Formula, Space group, Functional, Result
Ba2Fe2As4O11, "I4/mcm, no. 140", r2SCAN+U and HSE06, optical permittivity ε_opt 3.65; vibrational part of the static dielectric constant 5.70; index of refraction 1.91; birefringence 0.070; below-gap reflectance 0.098; optical polarizability 34.3 Å³ per formula unit
Bi(SO4)F, "C2/m, no. 12", DFT-r2SCAN, Froehlich coupling parameter of the electron polaron 3.84; binding energy of the electron polaron 198 meV; effective mass of the electron polaron 2.0 m0; Fröhlich α (holes) 6.01; ⟨ħω_LO⟩ 49 meV
Cu3TaSe3S, R3m, r2SCAN+SOC, electrical conductivity per relaxation time σ/τ of the undoped material at 900 K 0.00018 ×10¹⁸ per Ω m s
LaRh2B2C, "I4/mmm, no. 139", DFT-r2SCAN, high-frequency edge of the phonon DOS 1221 cm-1; mean phonon frequency 343 cm-1; θD (from mean phonon frequency) 658 K; largest gap in the vibrational density of states (VDOS) 364 cm-1; zero-point vibrational energy 63.8 meV atom⁻¹; gravimetric heat capacity at constant volume (298 K) 0.310 J/g·K